DFT results

Cs3Ga6Ge7As4 (space group F-43m); r²SCAN+rVV10; cell volume per atom 24.4 Å³/atom
PaOBr3 (space group C2/m), (100) facet; r²SCAN+rVV10; E_surf 0.11 J m-2